First-principles data

According to DFT-PBE, ZrTiSi2 (space group Pmmm) (at 3 GPa) has a DOS within ~0.2 eV of EF of 0.528 states/eV per atom and a Fermi-surface average of vF of 4.561 10⁵ m/s.

At the optB88-vdW level, ordered NiAsS1.5Se1.5 (space group R3) shows a DOS within ~0.2 eV of EF of 0.774 states/eV per atom.